## NaLiCr2F8 [Immm]
PBEsol results
remark: doubtful
hole effective mass (harmonic mean over directions): 6.183 m_0

## SrTiO3 [Amm2]
PBEsol results
remark: doubtful
hole effective mass (harmonic mean over directions): 1.118 m_0

## LaLuAl2O6 [I-42m], +1% biaxial strain in the (001) plane
PBEsol results
hole effective mass (harmonic mean over directions): 1.138 m_0
strain energy Es: 1.965 meV/atom
average in-plane stress (tensile positive): 3.249 GPa

## ordered Hf₀.₅Ti₀.₅I₄ [P2]
LDA results
hole effective mass (harmonic mean over directions): 0.538 m_0

## wurtzite BeS [P63mc]
LDA results
hole effective mass (harmonic mean over directions): 0.570 m_0

## Ba2CoSe2O6Cl2 [Pnnm], -1% uniaxial strain along [010]
PBEsol results
remark: doubtful
hole effective mass (harmonic mean over directions): 6.261 m_0

## diamond cubic Si [Fd-3m]
PBE results
hole effective mass (harmonic mean over directions): 0.221 m_0
observed: hole mass = 0.5 m_e (density-of-states)

## SnGeO4 [P321], at 0.5 GPa
r²SCAN results
hole effective mass (harmonic mean over directions): 1.444 m_0